Q: What does LAK give for a neutral silicon-site vacancy (6-fold site) in NbReSi (P31m) (27-site supercell, all Δμ = 0 relative to the elemental phases) (remark: doubtful: it includes the strain energy of another functional's geometry)?
A: The defect formation enthalpy ΔHf is 1.31 eV.

Q: What does DFT-PBE give for Cd2Zn4S3Te2Se (Cm)?
A: The cell volume per atom is 25.6 Å^3/atom.

Task: estimate the DFT-PBEsol result for SnSi3 (Cmcm).
Answer: calculated energy gap 0.00 eV

Q: What does PET-OMAD-S (machine-learned potential) give for the (100) facet of HfNi2Si2 (I4/mmm) (film thickness 3.7 Å)?
A: The E_surf is 2.17 J m⁻².

Task: estimate the DFT-PBEsol result for Si3CGe2 (P3m1).
Answer: N(E) within ~0.4 eV of EF 0.150 states/eV per atom

Task: estimate the r²SCAN+D3(BJ) result for the (110) facet of Sc2Ta2GaAs (F222) (film thickness 4.5 Å) (remark: doubtful: the average over energy may be far from the value at the Fermi level itself, and can even change the other way).
Answer: N(E) within ~0.2 eV of EF 0.742 states/eV per atom

Q: What does DFT-PBEsol give for TiRuO4 (Cmmm)?
A: The magnetic moment per atom is 0.18 μB/atom.

Q: What does DFT (LDA) give for the (101) facet of PtAl (P4/mmm) (film thickness 12.8 Å)?
A: The work function is 4.98 eV.

Task: estimate the DFT-PBE result for neutral tellurium on the sulfur site (site 3 of 6) in TaW3S6Te2 (P3m1) (supercell of 36 atoms).
Answer: N(E) within ~0.4 eV of EF 0.236 states/eV per atom

Q: What does WC give for the (10-10) facet of Ba2TiNbS6 (P-3m1) (film thickness 17.5 Å)?
A: The N(E) within ~0.2 eV of EF is 0.109 states/eV per atom.

Task: estimate the SevenNet-0 (machine-learned potential) result for a cadmium atom occupying an indium lattice site in InGaTe2 (R-3m) (substituted fraction x = 1/7).
Answer: energy of substitution 0.01 eV

Task: estimate the r²SCAN+D3(BJ) result for a two-dimensional (2D) nanosheet of AgP2VSe6 (C2) (2 ML).
Answer: magnetic moment per atom 0.20 μB/atom